Simulation summary

- amorphous nickel-silicon-boron (54 at.% Ni, 34 at.% Si and 12 at.% B): r2SCAN (remark: a learned potential made the glass; this method failed its lab check) thermal conductivity (electron + phonon) at 600 K 8.60 W/mK
- amorphous Zr₂Al₂O₇, Ta_Zr center: HSE06 (remark: this method missed its lab check; a learned potential made the glass; only 3 of 6 sites gave a value) σ of the vertical level E − E_V over sites, q = +1 → 0 0.39 eV
- amorphous Ta76Si24 oxide: r2SCAN+rVV10 (remark: a learned potential made the glass) minimum thermal conductivity κ_min at 300 K from the Cahill model 0.77 W/mK, Cahill minimum lattice thermal conductivity κ_min at high temperature 0.83 W/mK, longitudinal sound velocity 4.14 km/s, shear wave velocity 2.34 km/s
- amorphous (Hf₀.₆₃Si₀.₃₇)O₂: r2SCAN+rVV10 (remark: a learned potential made the glass) average BEC of Hf 4.78 e, average BEC of O -2.16 e, average BEC of Si 3.53 e